At the LAK on r²SCAN geometries level, a Ga atom (neighbours O at 1.86, 1.88, 1.89, 2.01 and 2.04 Å; nearest metal Ga at 2.84 Å; 4.55 Å from the defect) at an O vacancy (charge +1; the missing O was bonded to 1 Ga and 2 Zn; nearest metals Ga at 1.6 Å, Zn at 1.9 Å, Zn at 2.1 Å, Ga at 2.9 Å and Zn at 3.4 Å) in amorphous gallium-zinc oxide (1:2 Ga:Zn) (remark: a learned potential made the glass; this form is never the stable one in HSE06) shows an atomic s spin population ρ$_s$ in the PAW sphere of 0.004 electrons, an atomic p spin population (PAW sphere) of 0.005 electrons and a d-orbital spin population in the atom's PAW sphere of 0.001 electrons.
According to LAK on r²SCAN geometries, an O atom (neighbours Ga at 1.82 Å (which has 4 O), In at 2.12 Å (5 O), In at 2.14 Å (3 O); 3.41 Å from the defect) at an O vacancy holding one H (charge 0; as H on metal; the missing O was bonded to 2 In and 1 Ga; nearest metals Ga at 1.8 Å, In at 2.3 Å, Zn at 2.9 Å, In at 3.0 Å and Ga at 3.1 Å) in a-InGaZnO$_4$ at a low density of 4.75 g/cm³ (remark: a learned potential made the glass; this form is never the stable one in HSE06) has an atomic s spin population ρ$_s$ in the PAW sphere of 0.010 electrons and an atomic p spin population (PAW sphere) of 0.059 electrons.
At the HSE06 on r²SCAN geometries level, a Ga atom (neighbours O at 1.83, 1.84, 1.86 and 1.87 Å; nearest metal Ga at 3.06 Å; 2.59 Å from the defect) at interstitial H (charge 0; as unbonded H; nearest metals Zn at 2.4 Å, Ga at 2.6 Å, Ga at 2.7 Å, Ga at 2.7 Å and Ga at 2.8 Å) in amorphous gallium-zinc oxide (5:1 Ga:Zn) (remark: a learned potential made the glass; this form is never the stable one in HSE06) shows an atomic s spin population ρ$_s$ in the PAW sphere of -0.002 electrons, an atomic p spin population (PAW sphere) of -0.002 electrons and a d-orbital spin population in the atom's PAW sphere of 0.001 electrons.
According to LAK on r²SCAN geometries, an O atom (neighbours Zn at 2.03 Å (which has 4 O), In at 2.14 Å (3 O), In at 2.17 Å (5 O), In at 2.21 Å (6 O); 3.26 Å from the defect) at an O vacancy with one H 2.7 Å away (charge 0; as H on metal; the missing O was bonded to 2 In and 2 Zn; the metals nearest to the vacant site are In at 2.0 Å, Zn at 2.0 Å, In at 2.2 Å, Zn at 2.7 Å and Ga at 3.6 Å) in amorphous In-Ga-Zn oxide (In:Ga:Zn = 5:1:6) (remark: a learned potential made the glass; this form is never the stable one in HSE06) has an atomic s spin population ρ$_s$ in the PAW sphere of 0.005 electrons and an atomic p spin population (PAW sphere) of 0.047 electrons.
At the HSE06 on r²SCAN geometries level, a Ga atom (neighbours O at 1.89, 1.92, 2.09 and 2.09 Å; nearest metal Ga at 3.05 Å; 1.76 Å from the defect) with the most spin in its sphere at an O vacancy with one H 2.5 Å away (charge 0; as H on metal; the missing O was bonded to 3 Ga; the metals nearest to the vacant site are Ga at 1.8 Å, Ga at 1.8 Å, Ga at 2.5 Å, Ga at 3.1 Å and Ga at 3.4 Å) in amorphous form of Ga$_2$O$_3$ (remark: a learned potential made the glass; this form is never the stable one in HSE06) shows an atomic s spin population ρ$_s$ in the PAW sphere of 0.141 electrons, an atomic p spin population (PAW sphere) of 0.096 electrons and a d-orbital spin population in the atom's PAW sphere of 0.007 electrons.
According to HSE06 on r²SCAN geometries, a Ga atom (neighbours O at 1.90, 1.91 and 1.97 Å; nearest metal Zn at 2.87 Å; 4.04 Å from the defect) with the most spin in its sphere at an O vacancy holding one H (charge 0; as H on metal; the missing O was bonded to 2 Ga and 1 Zn; nearest metals Ga at 1.8 Å, Ga at 1.8 Å, Zn at 2.2 Å, Ga at 3.0 Å and Zn at 3.1 Å) in amorphous gallium-zinc oxide (2:1 Ga:Zn) (remark: a learned potential made the glass; this form is never the stable one in HSE06) has an atomic s spin population ρ$_s$ in the PAW sphere of 0.215 electrons, an atomic p spin population (PAW sphere) of 0.129 electrons and a d-orbital spin population in the atom's PAW sphere of 0.000 electrons.
At the r²SCAN level, a Ga atom (neighbours O at 1.80, 1.82, 1.85 and 1.90 Å; nearest metal Zn at 3.13 Å; 6.89 Å from the defect) at an O vacancy holding one H (charge 0; as H on metal; the missing O was bonded to 4 Zn; nearest metals Zn at 1.8 Å, Zn at 2.2 Å, Zn at 2.8 Å, Zn at 2.9 Å and In at 3.4 Å) in amorphous In-Ga-Zn oxide (In:Ga:Zn = 1:3:6) (remark: a learned potential made the glass; it may ionize in a larger cell; this form is never the stable one in HSE06) shows an atomic s spin population ρ$_s$ in the PAW sphere of 0.007 electrons, an atomic p spin population (PAW sphere) of 0.007 electrons and a d-orbital spin population in the atom's PAW sphere of 0.001 electrons.
At the HSE06 on r²SCAN geometries level, an O atom (neighbours In at 2.14 Å (which has 3 O), In at 2.18 Å (5 O), In at 2.19 Å (6 O), In at 2.39 Å (6 O); 2.81 Å from the defect) at an O vacancy holding one H (charge 0; as H on metal; the missing O was bonded to 2 In and 2 Ga; nearest metals Ga at 1.9 Å, Ga at 2.1 Å, In at 2.2 Å, In at 2.6 Å and Ga at 3.4 Å) in amorphous In-Ga oxide (In:Ga = 2:1) (remark: a learned potential made the glass; the structure isn't a minimum in HSE06; it may ionize in a larger cell; this form is never the stable one in HSE06) shows an atomic s spin population ρ$_s$ in the PAW sphere of 0.011 electrons and an atomic p spin population (PAW sphere) of 0.078 electrons.
At the r²SCAN level, an In atom (neighbours O at 1.99, 2.09, 2.13, 2.32 and 2.36 Å; nearest metal Zn at 3.10 Å; 4.96 Å from the defect) at an O vacancy with one H 2.3 Å away (charge 0; as H on metal; the missing O was bonded to 2 Ga and 1 Zn; the metals nearest to the vacant site are Ga at 1.6 Å, Zn at 2.6 Å, Ga at 2.9 Å, Zn at 3.4 Å and Ga at 3.4 Å) in amorphous In-Ga-Zn-O (In:Ga:Zn = 2:3:1) (remark: a learned potential made the glass; this form is never the stable one in HSE06) shows an atomic s spin population ρ$_s$ in the PAW sphere of 0.001 electrons, an atomic p spin population (PAW sphere) of 0.000 electrons and a d-orbital spin population in the atom's PAW sphere of 0.000 electrons.
At the HSE06 on r²SCAN geometries level, an H atom (neighbours Zn at 1.62 Å (which has 3 O), In at 2.00 Å (5 O); nearest O at 2.62 and 2.86 Å) at an O vacancy holding one H (charge 0; as H on metal; the missing O was bonded to 2 In and 2 Zn; nearest metals Zn at 1.8 Å, In at 2.1 Å, Zn at 2.5 Å, In at 2.5 Å and Zn at 3.7 Å) in amorphous In-Ga-Zn-O (In:Ga:Zn = 3:1:1) (remark: a learned potential made the glass; it may ionize in a larger cell; this form is never the stable one in HSE06) shows an atomic s spin population ρ$_s$ in the PAW sphere of 0.005 electrons.
At the HSE06 on r²SCAN geometries level, an In atom (neighbours O at 2.05, 2.07, 2.10, 2.16 and 2.18 Å; nearest metal Ga at 2.99 Å; 4.82 Å from the defect) at an O vacancy (charge +1; the missing O was bonded to 3 Ga; nearest metals Ga at 1.9 Å, Ga at 2.0 Å, Ga at 2.4 Å, Ga at 2.9 Å and In at 3.7 Å) in amorphous indium-gallium oxide (1:5 In:Ga) (remark: a learned potential made the glass; this form is never the stable one in HSE06) shows an atomic s spin population ρ$_s$ in the PAW sphere of 0.002 electrons, an atomic p spin population (PAW sphere) of 0.002 electrons and a d-orbital spin population in the atom's PAW sphere of 0.001 electrons.
According to r²SCAN, an O atom (neighbours In at 2.08 Å (which has 4 O), Ga at 2.10 Å (4 O), Ga at 2.15 Å (5 O), In at 2.24 Å (6 O); 2.33 Å from the defect) at an O vacancy with one H 3.6 Å away (charge 0; as H on metal; the missing O was bonded to 1 In, 1 Ga and 1 Zn; the metals nearest to the vacant site are In at 1.9 Å, In at 2.0 Å, In at 2.1 Å, In at 3.3 Å and In at 3.8 Å) in amorphous In-Ga-Zn-O (In:Ga:Zn = 2:1:2) (remark: a learned potential made the glass; this form is never the stable one in HSE06) has an atomic s spin population ρ$_s$ in the PAW sphere of 0.003 electrons and an atomic p spin population (PAW sphere) of 0.064 electrons.